[SevenNet-0+D3(BJ) (machine-learned potential)] BST 50/50 (space group Cm), -1.5% [010] uniaxial strain, lateral dimensions fixed: energy relative to the unstrained cell = 2.587 meV/atom, uniaxial stress, positive in tension = -4.506 GPa
[EAM (force field)] Co3 Pt1 (space group Pm-3m), pressure: 5 GPa: volume = 11.6 Å³/atom
[PBE] strontium tin oxide (space group Imma) (remark: doubtful): hole mass (harmonic mean over directions) = 1.832 m_e
[PBE] Fe1 Mn2 Ni9 (space group Cmmm), +2% (001) biaxial strain: net moment = 1.26 μB/atom
[LDA] Al1 Ga1 (space group R-3m) (remark: doubtful: it includes the strain energy of another functional's geometry): energy relative to the Cmmm structure = 3.55 meV/atom
[vdW-DF-C09] Ti3NbN4 (space group Pm-3m): volume = 9.7 Å³/atom
[PBE] hcp nickel: lowest optical phonon at the zone centre (negative if imaginary) = 131.8 cm⁻¹
[PBEsol] Al1 As2 Ga2 P1 (space group I-4m2): elastic constant C13 = 54.42 GPa, elastic constant C33 = 117.2 GPa, elastic constant C44 = 56.43 GPa